Calculated properties

Ba$_{2}$AlGeP (space group P2$_{1}$/m, #11) was studied in r2SCAN, where its compression modulus equals 31 GPa.
Li2CeN2 (space group P-3m1) was studied in TM, where its m$_{h}$* (harmonic average over directions) equals 0.988 mₑ.